Computed values

tetragonal ZnAuZrHf (P4mm)
functional: PET-OMat-S (machine-learned potential)
remark: without LO-TO splitting
highest-frequency Γ mode without LO–TO splitting: 167 cm^-1

tetragonal CaBaSb (P4/nmm)
functional: DFT-r2SCAN
remark: without LO-TO splitting
highest-frequency Γ mode without LO–TO splitting: 204 cm^-1

tetragonal Rh$_2$Mo$_3$W$_3$ (P$\bar{4}$m2)
functional: PET-OMat-S (machine-learned potential)
remark: without LO-TO splitting
highest-frequency Γ mode without LO–TO splitting: 237 cm^-1

tetragonal CuTlSe (P4/nmm)
functional: r²SCAN+rVV10
remark: without LO-TO splitting
highest-frequency Γ mode without LO–TO splitting: 169 cm^-1